Simulation summary

At the r2SCAN+rVV10 shifted to the HSE06 gap level, Rb3ScAs2 in No. 72 shows a n (E ∥ a, λ = 589 nm) of 2.91, an index of refraction for b-polarized light (589 nm) of 2.83 and a refractive index at 589 nm for light polarized along c of 3.25.

At the r²SCAN level, Ca2Zn2In3 in No. 63 shows a volume per atom of 24.7 Å³ per atom.

According to r2SCAN+U shifted to the HSE06 gap, Mn2NbO3(PO4) in Cm has a refractive index n (λ → ∞) of 1.88, an optical dielectric constant of 3.54, a refractive index at 589 nm of 1.93, a double refraction at long wavelengths of 0.087, an optical anisotropy Δn (589 nm) of 0.098 and an Abbe coefficient of 27.

At the r2SCAN+U level, Bi7Fe3Ti3O21 in No. 8 shows an electron effective mass m* of 5.50 m0.

According to r²SCAN, Pd6CuSn in No. 123 has an average Bader volume per Pd atom of 15.7 Å^3, an average Bader volume per Cu atom of 11.6 Å^3 and an average Bader volume per Sn atom of 15.1 Å^3.

At the r2SCAN+rVV10 level, CsHg2VCl8 in P-1 shows an E_hull of 39 meV/atom, a crystal binding energy relative to isolated atoms of 2.85 eV atom⁻¹, a theoretical density of 4.25 g/cm^3 and a heat of formation with spin-orbit effects included of -1.373 eV atom⁻¹.

According to r2SCAN+rVV10, SrSn3Br8 in R-3m has an average QTAIM charge of Sr of 1.58 e, an average QTAIM charge of Sn of 1.19 e and an average QTAIM charge of Br of -0.64 e.

At the r²SCAN level, Rb2CdNpO6 in No. 225 shows a Np 5f orbital occupancy per atom of 3.6, a barycentre of the filled part of the Np 5f band referenced to the Fermi energy of -2.24 eV, an O 2p orbital occupancy per atom of 4.7 and a barycentre of the filled part of the O 2p band referenced to the Fermi energy of -2.00 eV.

According to r²SCAN, ZrTi7N8 in No. 225 has a reflection dip wavelength λ_dip of 420 nm and a dip reflectance of 10 %.

At the r²SCAN level, Hf2Rh2Ag in No. 127 shows an imaginary part of the interband dielectric function at 3 eV of 14 and an imaginary part of the interband dielectric function at 5 eV of 11.

At the r²SCAN level, Ba3Ge4P6 in No. 11 shows a r2SCAN Eg w/o SOC of 0.74 eV.

At the r2SCAN+rVV10 level, Sc6Sb5Te in No. 12 shows a ρλ along the worst axis of 34.6 ×10⁻¹⁶ Ω m².

According to r2SCAN+rVV10, C2H6KNO4S2 in No. 14 has an E_hull of 211 meV/atom, a crystal binding energy relative to isolated atoms of 4.03 eV atom⁻¹ and a theoretical density of 1.98 g/cm^3.

According to r²SCAN, Sc4SiC2Sb in No. 187 has an imaginary part of the interband dielectric function at 3 eV of 9.1 and an imaginary part of the interband dielectric function at 5 eV of 8.2.

According to r²SCAN, Ca2Pt4CuP3 in P-4m2 has a heat of formation of -0.86 eV atom⁻¹.

At the r²SCAN level, Mn3Si5 in P-4n2 shows a Mn 3d orbital occupancy per atom of 6.2, a barycentre of the filled part of the Mn 3d band referenced to the Fermi energy of -1.98 eV, a Si 3p orbital occupancy per atom of 2.7 and a barycentre of the filled part of the Si 3p band referenced to the Fermi energy of -4.61 eV.

At the r2SCAN+rVV10 level, LaAg2Br5 in No. 15 shows a calculated Eg of 2.90 eV.

According to r²SCAN, Tm2OS2 in P21/c has an effective mass of holes at 11° to the c-axis of 0.53 m0, a hole effective mass at 11 degrees from the direction perpendicular to the bc plane of 2.3 m0 and a hole mass along the b-axis of 2.7 m0.

According to r²SCAN, Sc4Ru2CuZn in R-3m has a Ru-site Vzz of -0.26 ×10²¹ V/m², an asymmetry parameter of the electric field gradient at Ru of 0.00, a magnitude of e²qQ/h at the Ru site of 2.85 MHz, a highest nuclear quadrupole resonance frequency of ruthenium of 0.855 MHz, a Cu-site Vzz of 0.11 ×10²¹ V/m² and an asymmetry parameter of the electric field gradient at Cu of 0.00.

At the r²SCAN level, Sr2PbPtO6 in No. 14 shows a heat of formation of -1.81 eV atom⁻¹.

At the r²SCAN level, SrMgSn2 in No. 123 shows a ρλ along the worst axis of 15.5 ×10⁻¹⁶ Ω m².

According to r²SCAN, Pd5Zn in No. 65 has a Pd–Zn nearest-neighbor distance of 2.70 Å and a closest Pd–Pd contact distance of 2.71 Å.

According to r2SCAN+rVV10 shifted to the HSE06 gap, C14H16N2O3 in No. 2 has an index of refraction at 589 nm along a principal axis tilted 13° from a of 1.57, an index of refraction at 589 nm along a principal axis tilted 43° from b of 1.89 and a refractive index at 22° from [001] at a wavelength of 589 nm of 2.02.

At the r²SCAN level, VNi4Pt3 in I4/mmm shows a vanadium site moment of -1.00 Bohr magnetons and a nickel site moment of 0.30 Bohr magnetons.